First-principles data

## monoclinic Pd$_3$IrSi$_4$ in Pm
PBE results
density of states within about 0.2 eV of the Fermi level: 0.234 states/eV per atom

## ZnSnN2 in P-6m2
LDA results
density of states within about 0.2 eV of the Fermi level: 0.244 states/eV per atom

## PbRu2SnO6 in P4/mmm, at 8 GPa
PBEsol results
density of states within about 0.2 eV of the Fermi level: 0.943 states/eV per atom

## tantalum diselenide, two-dimensional structure
PBE results
density of states within about 0.2 eV of the Fermi level: 0.597 states/eV per atom

## hexagonal cobalt(II) telluride in P6$_3$/mmc, 1 GPa
r2SCAN results
density of states within about 0.2 eV of the Fermi level: 0.666 states/eV per atom
mean Fermi velocity: 3.953 10⁵ m/s

## trigonal VMoS$_2$Se$_2$ in P3m1, ε$_{biax}$ = -2.4% in the (0001) plane
LDA results
remark: doubtful: the average over energy may be far from the value at the Fermi level itself, and can even change the other way
density of states within about 0.2 eV of the Fermi level: 0.454 states/eV per atom
spin polarisation near the Fermi level: -8.58 %

## cubic Al$_2$CuCo in Fm$\bar{3}$m
SCAN results
density of states within about 0.2 eV of the Fermi level: 0.529 states/eV per atom
mean Fermi velocity: 5.435 10⁵ m/s

## MnCoNi6 in C2/m, +1% biaxial strain in the (001) plane, other dimensions held
PBEsol results
density of states within about 0.2 eV of the Fermi level: 1.329 states/eV per atom
spin polarisation near the Fermi level: -65.81 %
largest spin moment on one atom: 3.171 μB

## monoclinic SnTaTe$_4$ in P2/m
PBE+D3(BJ) results
density of states within about 0.2 eV of the Fermi level: 0.425 states/eV per atom

## rhombohedral ScTe$_2$Sb$_3$Se in R3m
r2SCAN+D3(BJ) results
remark: doubtful
density of states within about 0.2 eV of the Fermi level: 0.107 states/eV per atom

## monoclinic NiCoGeSi in Pm, uniaxially strained by -2.4% along [100], zero transverse strain
PBEsol results
density of states within about 0.2 eV of the Fermi level: 0.325 states/eV per atom
energy relative to the unstrained cell: 6.959 meV/atom
uniaxial stress, positive in tension: -7.520 GPa

## NbWZrS6, sheet
PBE results
density of states within about 0.2 eV of the Fermi level: 0.474 states/eV per atom

## orthorhombic NiPt$_2$Co in Cmmm, ε$_{biax}$ = -1% in the (010) plane
PBEsol results
density of states within about 0.2 eV of the Fermi level: 1.201 states/eV per atom
mean Fermi velocity: 3.137 10⁵ m/s
spin polarisation near the Fermi level: -61.27 %
largest spin moment on one atom: 1.949 μB
energy relative to the unstrained cell: 3.415 meV/atom
mean in-plane stress, positive in tension: -3.795 GPa

## cubic ReMgSr$_2$O$_6$ in Fm$\bar{3}$m
PBE results
density of states within about 0.2 eV of the Fermi level: 0.369 states/eV per atom
spin polarisation near the Fermi level: 75.56 %
largest spin moment on one atom: 0.422 μB

## WC-type niobium nitride, (10$\bar{1}$0) plane strained biaxially by -3.6%, remaining dimensions unchanged
LDA results
density of states within about 0.2 eV of the Fermi level: 0.130 states/eV per atom
energy relative to the unstrained cell: 84.93 meV/atom
mean in-plane stress, positive in tension: -38.23 GPa

## RuNiAl4 in R-3m
vdW-DF-cx results
density of states within about 0.2 eV of the Fermi level: 0.548 states/eV per atom

## MnP-type platinum silicide, ε$_{biax}$ = -4.5% in the (001) plane
RPBE results
density of states within about 0.2 eV of the Fermi level: 0.275 states/eV per atom

## tetragonal TaSiC$_2$ in P$\bar{4}$m2
PBEsol results
density of states within about 0.2 eV of the Fermi level: 0.507 states/eV per atom
mean Fermi velocity: 4.174 10⁵ m/s

## orthorhombic PtHfSi$_2$ in Pmn2$_1$
rVV10 results
density of states within about 0.2 eV of the Fermi level: 0.315 states/eV per atom

## Rh3Al in P-6m2, on the lattice of Co3Al
PBE results
density of states within about 0.2 eV of the Fermi level: 0.894 states/eV per atom
mean Fermi velocity: 3.684 10⁵ m/s

## WZr3Si2Ge2 in Pm
vdW-DF-cx results
density of states within about 0.2 eV of the Fermi level: 0.530 states/eV per atom

## tetragonal Cd$_6$Ca$_2$SiGe in P4mm, uniaxial strain ε = -1.6% along [001]
PBEsol results
remark: doubtful
density of states within about 0.2 eV of the Fermi level: 0.334 states/eV per atom
energy relative to the unstrained cell: 1.116 meV/atom

## YCl, sheet, +2.4% biaxial strain in its plane
PBE+SOC results
density of states within about 0.2 eV of the Fermi level: 1.784 states/eV per atom

## rhombohedral Al$_3$Co$_3$NbTi in R$\bar{3}$m
SCAN results
density of states within about 0.2 eV of the Fermi level: 0.416 states/eV per atom